| compound | space group | system | functional | remark | Seebeck coefficient at 600 K and a carrier concentration of 1e+18 cm⁻³ [uV/K] | Seebeck coefficient at 600 K and a carrier concentration of 1e+19 cm⁻³ [uV/K] | Seebeck coefficient at 600 K and a carrier concentration of 1e+20 cm⁻³ [uV/K] | Seebeck coefficient at 600 K and a carrier concentration of 1e+21 cm⁻³ [uV/K] |
|---|---|---|---|---|---|---|---|---|
| PdSe2 | C2/c | holes | r²SCAN+SOC | The undoped crystal's own electrons and holes change the coefficient by 10 μV/K or more up to 10¹⁹ per cm³ at 300 K, up to 10²⁰ at 600 K and up to 10²¹ at 900 K, and the second set's often at heavier doping and lower temperature too. Those values, of which some even have their sign reversed, hang on the gap, and on giving electrons and holes the same relaxation time. r2SCAN usually makes a gap too narrow. HSE06 gives these bands a gap of 0.71 eV | -90 | -62 | 175 | 153 |